Computed values

| formula | symmetry | theory | result |
|---|---|---|---|
| NdCo₄B | P6/mmm, hexagonal | DFT-r2SCAN | real part of the dielectric function at 633 nm -3.2; ε2 at 633 nm 23 |
| MgIn₂Sn₅ | Imm2, orthorhombic | DFT-r2SCAN | real part of the dielectric function at 633 nm -41; ε2 at 633 nm 23 |
| C₁₄H₂₆CoO₆ | P-1, triclinic | r2SCAN+rVV10 | electron DOS mass mde 16 m₀; effective density of states for electrons at T = 300 K 1.6e+21 cm^-3; separation between the lowest conduction band and the next one of the same spin 0.33 eV; E_CBM(opposite spin) − E_CBM 0.35 eV; mdh* 13 m₀; effective density of states for holes at T = 300 K 1.2e+21 cm^-3 |
| SrMoO₄ | Cmcm, orthorhombic | DFT-HSE06 | calculated band gap 5.45 eV |
| TbPdGe₂ | Immm, orthorhombic | DFT-r2SCAN | real part of the dielectric function at 633 nm 1.3; ε2 at 633 nm 20 |
| Ag8In2Al | C2/m | DFT-r2SCAN | absorption cross section per unit volume of a small sphere in water from 400 to 700 nm 19 μm²/μm³; absorption cross section per unit volume of a small sphere in water from 700 to 1350 nm 3.3 μm²/μm³ |
| Ba2In3Al5 | P-4m2 | DFT-r2SCAN | ε2^inter(3 eV) 16; ε2^inter(5 eV) 4.2 |
| InHfF₅ | Immm, orthorhombic | r2SCAN+rVV10 shifted to the HSE06 gap | absorption threshold for vertical transitions at α = 1 μm⁻¹ 5.41 eV; calculated E_onset − Eg 0.28 eV; absorption threshold for vertical transitions at α = 10 μm⁻¹ 5.48 eV; linear absorption coefficient (direct transitions, 589 nm) 0.00 per μm; photovoltaic efficiency limit of a 0.5 μm film from direct optical transitions 0.0 % |
| ZrTiW | Imma, orthorhombic | DFT-r2SCAN | N_4d(EF) of Zr in states/(eV·Zr atom) 1.32; N_3d(EF) of Ti in states/(eV·Ti atom) 1.26; N_5d(EF) of W in states/(eV·W atom) 0.60 |
| Au₄ICl₃ | Cmm2, orthorhombic | r2SCAN+rVV10 shifted to the HSE06 gap | long-wavelength limit of the optical refractive index n∞ 2.38; ε∞ 5.65; n(589 nm) 2.52; optical birefringence (λ → ∞) 0.117; Δn(589 nm) 0.183; absorption threshold for vertical transitions at α = 1 μm⁻¹ 3.09 eV |
| Cu₃ZnCo₄O₁₂ | Im-3, cubic | r2SCAN+U | average partial charge on copper by Bader partitioning 1.31 e; average partial charge on zinc by Bader partitioning 1.42 e; average partial charge on cobalt by Bader partitioning 1.60 e; average partial charge on oxygen by Bader partitioning -0.98 e |
| FeTi₆N₄ | Cmcm, orthorhombic | DFT-r2SCAN | average Bader volume of Fe 19.7 Å³; average Bader volume of Ti 9.0 Å³; average Bader volume of N 11.4 Å³ |